First-principles data

ωB97X-D3(BJ) gives gaseous NbPhCl4 (name: tetrachloro(phenyl)niobium) a Hirshfeld charge on the Nb atom of 0.74 e, a Hirshfeld charge on the phenyl ligand of -0.06 e, a least positive Hirshfeld charge on one Cl atom of -0.19 e and a most positive Hirshfeld charge on one Cl atom of -0.15 e.